Simulation summary

Crystal & Symmetry & System & Theory & Density of states within about 0.2 eV of the Fermi level [states/eV per atom] \\
\hline
monoclinic Ti$_{4}$CN$_{3}$(110) slab & P2/c & 7.6 Å thick layer & HSEsol & 0.188 \\
GeBiGaTe4 & R3m & - & LDA & 0.289 \\